Simulation summary

DFT-PBEsol gives Ba1 O1 Pb1 Sb2 Sr2 in I4mm (remark: doubtful: the cell and its end members may not have kept one structure) an energy of mixing ΔE_mix (reference states: BaSr3Sb2O and BaPb3Sb2O, both in space group I4mm) of -37.29 meV per atom.